{"formula": "Ca0.5Y0.5TiO3", "sg": "Pnma", "case": "chemically disordered alloy", "xc": "r2SCAN+U", "atomic volume [Å³/atom]": 11.4}
{"formula": "intermetallic BaAu2Bi4", "sg": "Cmmm", "xc": "r2SCAN+rVV10", "atomic volume [Å³/atom]": 29.6}